Computed values

compound & space group & system & functional & result \\
\hline
Ag$_3$Pd$_{12}$Mn & P4/mmm & - & r²SCAN & magnetic moment 0.43 μB/atom \\
Mg2CdZnSe4 & I-42m & interstitial H, in the growth that favours it most & r2SCAN+rVV10 with HSE06 band edges & formation energy with Fermi level in mid gap 1.74 eV \\